Calculated properties

Q: What does PET-MAD-S 1.6+D3(BJ) (machine-learned potential) give for TlGaSSe in P63mc (+2.4% biaxial strain in the (0001) plane)?
A: The energy difference ΔE with respect to the unstrained lattice is 7.712 meV per atom and the ⟨σ∥⟩ (tension positive) is 1.921 GPa.

Task: estimate the r²SCAN result for Ba2OsBiO6 in R-3 (-1.5% uniaxial strain along [1-100]) (remark: not the ground state; doubtful: the cells may differ in a second way, such as a distortion that only some of them made, so their differences needn't come from the stated change).
Answer: energy difference ΔE with respect to the unstrained lattice 0.084 meV per atom and σ (uniaxial, tension positive) -0.439 GPa

Task: estimate the PET-OMat-S (machine-learned potential) result for BeCdSe2 in Cm (-1.5% biaxial strain in the (010) plane).
Answer: energy difference ΔE with respect to the unstrained lattice 3.642 meV per atom and ⟨σ∥⟩ (tension positive) -1.722 GPa

Task: estimate the PET-OMAD-S+D3(BJ) (machine-learned potential) result for orthorhombic BeZn₄SeTe₄ in Imm2, #44 (+0.75% biaxial strain in the (001) plane).
Answer: energy difference ΔE with respect to the unstrained lattice 0.566 meV per atom and ⟨σ∥⟩ (tension positive) 0.505 GPa

Task: estimate the r²SCAN result for half-Heusler ScAuSn in F-43m (-3% uniaxial strain along [001]).
Answer: energy difference ΔE with respect to the unstrained lattice 6.815 meV per atom and σ (uniaxial, tension positive) -3.248 GPa

Task: estimate the PET-MAD-S 1.6+D3(BJ) (machine-learned potential) result for orthorhombic MgCdSTe in Pmm2, #25 (-4.5% biaxial strain in the (001) plane, other dimensions held).
Answer: energy difference ΔE with respect to the unstrained lattice 40.50 meV per atom and ⟨σ∥⟩ (tension positive) -5.620 GPa

Task: estimate the Stillinger-Weber (force field) result for zinc-blende GaN in F-43m (-0.8% biaxial strain in the (001) plane).
Answer: energy difference ΔE with respect to the unstrained lattice 1.514 meV per atom and ⟨σ∥⟩ (tension positive) -2.654 GPa

Task: estimate the PBEsol result for Ta2WO8 in Cm (+2.25% biaxial strain in the (001) plane).
Answer: energy difference ΔE with respect to the unstrained lattice 23.15 meV per atom and ⟨σ∥⟩ (tension positive) 11.59 GPa

Q: What does r²SCAN+D3(BJ)-ATM give for trigonal ZrSn₂S₃Se₃ in P3m1, #156 (-0.75% uniaxial strain along [11-20])?
A: The energy difference ΔE with respect to the unstrained lattice is 0.505 meV per atom and the σ (uniaxial, tension positive) is -0.880 GPa.

Task: estimate the PBEsol result for tetragonal Tl₂CdZnF₆ in P4/mmm, #123 (+2.4% biaxial strain in the (001) plane, other dimensions held).
Answer: energy difference ΔE with respect to the unstrained lattice 8.585 meV per atom and ⟨σ∥⟩ (tension positive) 3.442 GPa

Q: What does GAM give for hexagonal CaCdAsH in P6₃mc, #186 (+0.5% uniaxial strain along [11-20])?
A: The energy difference ΔE with respect to the unstrained lattice is 0.082 meV per atom and the σ (uniaxial, tension positive) is 0.297 GPa.

Q: What does PET-OMAD-S (machine-learned potential) give for rhombohedral MgHfN₂ in R3̄m, #166 (-0.5% uniaxial strain along [0001])?
A: The energy difference ΔE with respect to the unstrained lattice is 0.303 meV per atom and the σ (uniaxial, tension positive) is -1.764 GPa.

Q: What does r²SCAN give for monoclinic LaCuSnS₃ in P2₁/m, #11 (+2% biaxial strain in the (001) plane, other dimensions held) (remark: doubtful: it relaxed to a cell whose proportions differ from the given one's by over 8%)?
A: The energy difference ΔE with respect to the unstrained lattice is 5.104 meV per atom and the ⟨σ∥⟩ (tension positive) is 1.578 GPa.

Q: What does PET-OMat-S (machine-learned potential) give for δ1-molybdenum mononitride (+2.4% shear strain between [11-20] and [0001])?
A: The energy difference ΔE with respect to the unstrained lattice is 2.005 meV per atom and the τ_shear is 2.581 GPa.

Task: estimate the r²SCAN+D3(BJ) result for trigonal HfTiS₄ in P3̄m1, #164 (+2.4% biaxial strain in the (0001) plane).
Answer: energy difference ΔE with respect to the unstrained lattice 12.26 meV per atom and ⟨σ∥⟩ (tension positive) 3.982 GPa

Q: What does LDA give for BiSbSeTe2 in P2/m (-1.5% uniaxial strain along [010])?
A: The energy difference ΔE with respect to the unstrained lattice is 1.287 meV per atom and the σ (uniaxial, tension positive) is -0.912 GPa.